Computed values

GeSn₅N₈ (space group F4̄3m, #216), -1.5% uniaxial strain along [001] by SCAN -> CBM effective mass 0.12 m0
Li₂CaTa₂O₇ (space group I4/mmm, #139) by LAK -> CBM effective mass 0.47 m0
PbZnSSe (space group P3m1, #156) by mBJ -> CBM effective mass 0.55 m0
rocksalt SrSe (space group Fm3̄m, #225), -1.2% uniaxial strain along [001] by GLLB-SC (remark: doubtful) -> CBM effective mass 0.41 m0
GeSiN₂O (space group P2₁, #4) by DFT-PBEsol -> CBM effective mass 0.42 m0
PbCdSSe (space group P3m1), on the lattice of PbZnSSe by PBE+D3(BJ) (remark: doubtful: the gap is so narrow that the bands may be inverted) -> CBM effective mass 0.11 m0
GeSi₅ (space group P3m1, #156), +1% biaxial strain in the (0001) plane by GFN1-xTB (tight binding) -> CBM effective mass 0.32 m0
SiO2 (space group Fd-3m), at 3 GPa by rev-vdW-DF2 -> CBM effective mass 1.50 m0; vs measured: SiO2 (amorphous): electron mass = 0.5 m_e (film, tunnelling effective mass, thermally grown thin oxide, Fowler-Nordheim tunnelling)